Simulation summary

1. Cu substituting for Al at the Σ5 (210)[001] symmetric tilt grain boundary in CsCl-type NiAl, one solute atom per 0.73 nm²: RPBE (remark: not checked against measurements) segregation energy from a substitutional site in bulk NiAl (negative if bound) (most stable site) -0.13 eV
2. Mn replacing Al at the coincidence heterointerface of NiAl(110) and the Ta-terminated (0001) face of WC-prototype TaN, solute on the most open Al site, one per 1.51 nm², 13:20 cell match, 16.1° rotation, TaN strain 1.5% and -0.6%: r2SCAN meta-GGA (remark: not checked against measurements; an idealized interface, with no sites tried inside the TaN) segregation energy from a substitutional site in bulk NiAl (negative if bound) -0.03 eV